formula  space group  system  theory  remark  result
CoPd3Ni4  P4/mmm  -  SevenNet-l3i5 (machine-learned potential)  -  volume 12.7 Å³/atom
ScTaZn4  P63mc  -  r2SCAN+SOC  -  theoretical band gap 0.00 eV
Sr4CrFeO6  C2/m  under uniaxial strain of -0.8% in the [001] direction  MACE-MPA-0 (machine-learned potential)  -  volume 15.6 Å³/atom
BaCaTi2O6  P4/mmm  -  MS2  doubtful: it includes the strain energy of another functional's geometry  formation energy -3.32 eV/atom